DFT results

r2SCAN+rVV10 gives K3Au2C6 (space group No. 164) a density of 4.42 g cm⁻³, an atomisation energy per atom of 5.24 eV atom⁻¹ and a Fermi-level density of states of 0.26 per eV per atom.